Computed values

- TaNbC2 (P-6m2): PBEsol lattice constant a 3.681 Å, lattice constant c 4.396 Å, ρ$_{calc}$ 9.587 g cm⁻³, mean NN distance 2.125 Å, shortest interatomic contact 2.125 Å
- Hf$_{3}$CN$_{2}$ (P6$_{3}$22, #182), Se atom occupying a N lattice site (Se$_{N}$) (site 1 of 2), doped with 25% selenium: r2SCAN lattice constant a 5.654 Å, lattice constant c 5.668 Å, avg. dopant–NN distance (6 neighbors) 2.530 Å, ΔV/V (per-atom volumes) 10.54 %
- Ge$_{2}$Si$_{3}$ (P$\bar{1}$, #2): PBEsol lattice constant a 3.911 Å, b 5.531 Å, lattice constant c 10.34 Å
- rock-salt gallium nitride (Fm$\bar{3}$m, #225): PBEsol lattice constant a 4.223 Å, ρ$_{calc}$ 7.387 g cm⁻³, mean NN distance 2.111 Å, mean interatomic distance between gallium and its 6 nearest neighbouring atoms 2.111 Å [measured: GaN (wurtzite, P63mc): density 6.15 g/cm³]
- B1 vanadium carbide, N atom occupying a C lattice site (N$_{C}$), substituted fraction x = 1/16: r2SCAN lattice constant a 4.146 Å, avg. dopant–NN distance (6 neighbors) 2.132 Å, ΔV/V (per-atom volumes) -0.134 %
- CuAl$_{3}$ (C2/m, #12), Ga atom occupying an Al lattice site (Ga$_{Al}$) (next to 8 Al and 4 Cu), substituted fraction x = 1/27: PBEsol lattice constant a 8.983 Å, b 2.801 Å, lattice constant c 4.776 Å, avg. dopant–NN distance (12 neighbors) 2.788 Å, ΔV/V (per-atom volumes) 0.052 %
- tetragonal molybdenum dioxide, Ta atom occupying a Mo lattice site (Ta$_{Mo}$), substituted fraction x = 1/8: PBE lattice constant a 4.704 Å, lattice constant c 3.185 Å, avg. dopant–NN distance (6 neighbors) 2.011 Å, ΔV/V (per-atom volumes) 0.964 %
- Cr2Cl3Br3 (R3): rev-vdW-DF2 lattice constant a 6.151 Å, lattice constant c 17.66 Å, ρ$_{calc}$ 3.875 g cm⁻³, mean NN distance 2.408 Å, mean layer spacing 5.887 Å
- TiV$_{3}$Co$_{4}$Si$_{4}$ (Pm, #6): PBEsol lattice constant a 5.929 Å, b 3.557 Å, lattice constant c 6.773 Å, ρ$_{calc}$ 6.379 g cm⁻³, mean NN distance 2.322 Å, β angle of the conventional unit cell 90.37 °
- CuAl2-type Zr$_{2}$Ni, Hf atom occupying a Zr lattice site (Hf$_{Zr}$), substituted fraction x = 1/16: PBE lattice constant a 6.497 Å, lattice constant c 5.238 Å, avg. dopant–NN distance (15 neighbors) 3.155 Å, ΔV/V (per-atom volumes) -0.141 %
- PtPdSi$_{2}$ (Pmn2$_{1}$, #31): PBEsol lattice constant a 3.556 Å, b 5.544 Å, lattice constant c 5.965 Å, ρ$_{calc}$ 10.10 g cm⁻³, mean NN distance 2.422 Å, shortest interatomic contact 2.413 Å
- IrPtGeSi (Pm, #6), Zn atom occupying a Pt lattice site (Zn$_{Pt}$) (10-fold site), -1.5% biaxial strain in the (001) plane (indexed on the ordered cell), 25% Zn doping: PBE lattice constant a 5.458 Å, b 3.585 Å, lattice constant c 6.287 Å, avg. dopant–NN distance (10 neighbors) 2.689 Å, ΔV/V (per-atom volumes) -0.307 %
- NaCl-type calcium selenide: r2SCAN lattice constant a 5.943 Å, ρ$_{calc}$ 3.766 g cm⁻³, mean NN distance 2.972 Å, mean interatomic distance between calcium and its 6 nearest neighbouring atoms 2.972 Å [measured: a = 5.91 Å (rocksalt), density 3.806 g/cm³]
- WAl$_{5}$ (P6$_{3}$22, #182), In atom occupying an Al lattice site (In$_{Al}$) (site 2 of 3), substituted fraction x = 1/30: PBE lattice constant a 4.938 Å, lattice constant c 8.909 Å, avg. dopant–NN distance (12 neighbors) 2.858 Å, ΔV/V (per-atom volumes) 1.404 %
- Hf$_{3}$Ru$_{2}$ (P$\bar{3}$, #147), Co atom occupying a Ru lattice site (Co$_{Ru}$) (8-fold site), substituted fraction x = 1/12: PBE lattice constant a 6.951 Å, lattice constant c 4.700 Å, avg. dopant–NN distance (2 neighbors) 2.256 Å, ΔV/V (per-atom volumes) -1.091 %
- B2 potassium iodide: PBE lattice constant a 4.332 Å, ρ$_{calc}$ 3.390 g cm⁻³, mean NN distance 3.752 Å, shortest interatomic contact 3.752 Å [measured: KI (B1, Fm-3m): density 3.13 g/cm³]
- InGa5PSb5 (Pmm2), Si substituting for Ga (site 1 of 5), 10% Si: PBEsol lattice constant a 4.285 Å, b 4.349 Å, lattice constant c 17.93 Å, avg. dopant–NN distance (4 neighbors) 2.472 Å, ΔV/V (per-atom volumes) -0.467 %
- alpha-aluminium fluoride (R$\bar{3}$c, #167): r2SCAN lattice constant a 4.873 Å, lattice constant c 12.48 Å [measured: a = 4.92, c = 12.48 Å (D0_14)]
- PtNiGe$_{2}$ (Pmc2$_{1}$, #26): PBEsol lattice constant a 3.557 Å, b 5.965 Å, lattice constant c 5.503 Å, ρ$_{calc}$ 11.35 g cm⁻³, mean NN distance 2.393 Å, shortest interatomic contact 2.375 Å
- NbIn$_{3}$N$_{4}$ (Pm$\bar{3}$m, #221): PBEsol lattice constant a 4.610 Å
- CuAlSSe (Cm, #8), Sb atom occupying a Se lattice site (Sb$_{Se}$), -2.25% biaxial strain in the (11$\bar{2}$0) plane (indexed on the ordered cell), 1 in 9: PBE lattice constant a 6.573 Å, b 3.958 Å, lattice constant c 6.650 Å, avg. dopant–NN distance (4 neighbors) 2.581 Å, ΔV/V (per-atom volumes) 0.567 %
- Sc$_{3}$InN$_{4}$ (Pmmm, #47): PBE lattice constant a 3.236 Å, b 4.576 Å, lattice constant c 6.441 Å
- MoSi2-type FeAl2 (I4/mmm), Sn substituting for Al, 1 in 18: PBEsol lattice constant a 3.007 Å, lattice constant c 8.473 Å, avg. dopant–NN distance (14 neighbors) 2.768 Å, ΔV/V (per-atom volumes) 2.377 %
- HfTaNbC$_{3}$ (Imm2, #44): PBEsol lattice constant a 3.178 Å, b 4.498 Å, lattice constant c 9.536 Å, ρ$_{calc}$ 11.90 g cm⁻³, mean NN distance 2.235 Å, shortest interatomic contact 2.228 Å